First-principles data

| compound | space group | method | surface energy per unit area [J/m^2] |
|---|---|---|---|
| inverse perovskite Ti<sub>3</sub>InN (3 1 0) surface | - | DFT (r2SCAN) | 1.95 |
| Ba<sub>4</sub>UN<sub>4</sub> (0 0 1) surface | C2/m | DFT (r2SCAN) | 0.25 |